Simulation summary

[r²SCAN] amorphous multicomponent oxide with In, Ga and Zn cations in a mole ratio of 3:1:1, O atom (bonded to 1 In, 1 Ga and 1 Zn at 1.88 to 2.06 Å), quenched, defect-free, sample ID 1 (remark: such values missed their lab check; a learned potential made the glass): quadrupole coupling C_Q of ¹⁷O = 3.02 MHz, field-gradient asymmetry η = 0.86
[r2SCAN+rVV10] one Au atom on free-standing monolayer 1H-MoS2 with O in place of one S of the upper face, where it lands from above (remark: this method missed its lab check): height above the sheet's mid-plane = 3.48 Å
[r2SCAN + transition-state theory with r2SCAN vibrations] dinickel silicide [Pnma], exactly stoichiometric (remark: this method missed its lab check on diffusion in compounds; a lower path may exist): Arrhenius activation energy at 300 °C of the net-transport (not tracer) diffusivity of Ni (along a) = 2.25 eV, log10 of the net-transport (not tracer) diffusivity of Ni in cm²/s at 100 °C (along a) = -32.2, log10 of the net-transport (not tracer) diffusivity of Ni in cm²/s at 300 °C (along a) = -21.6, log10 of the net-transport (not tracer) diffusivity of Ni in cm²/s at 400 °C (along a) = -18.6, prefactor of the net-transport (not tracer) diffusivity of Ni (along a) = 0.02 cm²/s, activation volume of the net-transport (not tracer) diffusivity of Ni (along a) = 0.87 atomic volumes
[r2SCAN+rVV10] I2 adsorbed on α-cristobalite SiO2(101) with 4.9 single silanols per nm², coverage 0.61 per nm², intact: deformation energy of the surface = 0.12 eV, deformation energy of the adsorbate = 0.00 eV, interaction energy of the deformed adsorbate and surface = -0.61 eV, nonlocal dispersion term of the adsorption energy = -0.21 eV, zero-point energy change on adsorption = 0.01 eV, highest harmonic wavenumber of the adsorbate = 208 cm-1
[r2SCAN+rVV10//rev-vdW-DF2] Rh(211) with adsorbed SiHCl3 (remark: the same calculation in rev-vdW-DF2 missed its lab check on binding energies; some starts fell apart, so it may be short-lived; the slab's lower magnetic state isn't used): harmonic free energy of adsorption at 10 Pa (200 °C) = 0.05 eV, harmonic free energy of adsorption at 10 Pa (300 °C) = 0.29 eV, harmonic free energy of adsorption at 10 Pa (400 °C) = 0.53 eV
[r2SCAN+rVV10] N adatom on clean W(110), adsorbate loading of 0.88 per nm²: shortest bond from adsorbate N to surface W = 1.95 Å
[r2SCAN+rVV10] amorphous Ta2O5 surface bearing 4.7 OH groups per nm², reaction HfCp2Cl2 → HfC10H10Cl* + Cl* (HfCp2Cl2 = dichlorobis(cyclopentadienyl)hafnium), 1.27 nm² of surface per supercell (remark: this method missed its lab check on barriers; one patch of a glass that a learned potential made; the slab has a lower form): activation barrier (from the adsorbed state) = 0.72 eV, transition-state energy (relative to the separated reactants) = -0.75 eV
[ωB97X-D3(BJ)] gaseous NiFCl⁻, doublet, anion of: chlorofluoronickel: zero-point energy = 0.067 eV
[r2SCAN molecular dynamics] Ge(110) with one chemisorbed hydrogen atom on every atop site, recoil ejection of GeH from the surface, 1.36 nm² cell, 0 K, one simulation of a 8.827 eV kick along the outward normal to the whole GeH unit, which is anchored by 3 Ge-Ge bonds and whose Ge sits 1.26 Å below the top atom: force pulling the GeH back (at 123.99 fs) = 1.33 eV/Å, force pulling the GeH back (at 164.19 fs) = 0.37 eV/Å
[HSE] zinc-blende InP [F-43m], interstitial C (remark: a lower state may be missing; this method missed its lab check): transition level above valence band (+2/+1) = 0.32 eV, transition level below conduction band (+2/+1) = 1.09 eV, transition level above valence band (+1/0) = 0.83 eV, transition level below conduction band (+1/0) = 0.59 eV
[r2SCAN+rVV10] vacuum-separated Hf0.5Zr0.5O2 (111) slab containing 5 cation planes and constructed from the non-centrosymmetric orthorhombic structure (space group Pca2_1), c as the polar axis, Hf and Zr alternating plane by plane, 1 by 2 supercell of area 91 Å² with 1 O²⁻ shifted to its positive face from its negative face (remark: not checked against measurements): mean bond length of O bound to 2 cations (at the polarization's negative face) = 2.01 Å, mean Bader charge of O bound to 2 cations (at the polarization's negative face) = -1.28 e, mean bond length of O bound to 3 cations (at the polarization's negative face) = 2.16 Å, mean Bader charge of O bound to 3 cations (at the polarization's negative face) = -1.34 e, mean bond length of O bound to 4 cations (at the polarization's negative face) = 2.18 Å, mean Bader charge of O bound to 4 cations (at the polarization's negative face) = -1.34 e
[TASK on r2SCAN geometries] crystalline SiGe (F-43m) containing 6.25 Sn_Si impurities per hundred Si sites (1.5×10²¹ cm⁻³), ordered alloy, neutral dopants in a periodic supercell, undoped r2SCAN lattice parameters, without SOC (remark: not checked against measurements): theoretical band gap of the undoped host = 1.105 eV, theoretical gap between the doped cell's filled and empty bands (at the sampled k-points) = 1.044 eV